Computed values

With PBEsol+SOC, we obtain for SrZnSi (space group P63/mmc) a density of states within about 0.2 eV of the Fermi level of 0.245 states/eV per atom.